Compound, Space group, System, Method, Remark, Result
TaTi2W3, P3m1, "under biaxial strain of +1.6% in the (0001) plane, other dimensions fixed", PBEsol, -, electronic DOS in a window of about ±0.2 eV centered on the Fermi energy 1.101 states/eV per atom; energy relative to the unstrained structure 11.81 meV/atom; mean in-plane stress (negative in compression) 7.640 GPa
Co4Fe2InSi, R-3m, +2% isotropic strain within the (0001) plane, MACE-MPA-0 (machine-learned potential), -, V/N 12.5 Å³/atom
CuAu-type In0.5Ga0.5As, -, -, PBE, -, bulk elastic modulus 54 GPa
IrNi3Si8, R-3m, +1.2% biaxial strain in the (0001) plane, GFN1-xTB (tight binding), -, energy relative to the unstrained structure 1.860 meV/atom; mean in-plane stress (negative in compression) 1.540 GPa
CsCdClI2, Pmmm, "+1% biaxial strain in the (010) plane, other dimensions held", HSE06@PBE, -, calculated E_g 2.51 eV
Al2FeLaO6, Fm-3m, -, PBE, not the ground state, max. atomic spin moment m_s 3.814 Bohr magnetons
AgNi, Cmmm, -, PBE, -, mean Fermi speed 3.236 10⁵ m/s; max. atomic spin moment m_s 0.290 Bohr magnetons
GeS3SeSi, P1, -, PBEsol, -, V/N 23.6 Å³/atom
ordered Cd0.2Zn0.8S, I-4m2, -, Stillinger-Weber (force field), without LO-TO splitting, highest-frequency Γ mode without LO–TO splitting 464 cm-1
Cr2N6NbTa3, Pm, spin polarisation off, PBE, -, V/N 10.7 Å³/atom
F4GaRb, I-4m2, in the unit cell of CsGaF4, PET-MAD-S 1.6 (machine-learned potential), -, shear modulus (VRH average) 2.74 GPa; VRH-averaged elastic modulus E 7.41 GPa; C11 17.13 GPa; C12 13.08 GPa; C13 2.84 GPa; C33 11.08 GPa
H5Zr4, P-42m, -, PBEsol, doubtful: it includes the strain energy of another functional's geometry, formation enthalpy -0.55 eV per atom
Ga3Al3NAs5, Pmm2, -, optB88-vdW, doubtful: it includes the strain energy of another functional's geometry, formation enthalpy -0.38 eV per atom
InNiSn, Cm, in the unit cell of AuInSn, PBEsol, doubtful, electronic DOS in a window of about ±0.2 eV centered on the Fermi energy 0.553 states/eV per atom
W4Mo3, Fmmm, -0.5% biaxial strain in the (001) plane, PET-OMat-S (machine-learned potential), -, energy relative to the unstrained structure 1.149 meV/atom; mean in-plane stress (negative in compression) -2.370 GPa
VWSe4, -, sheet, WC, doubtful, max. atomic spin moment m_s 0.000 Bohr magnetons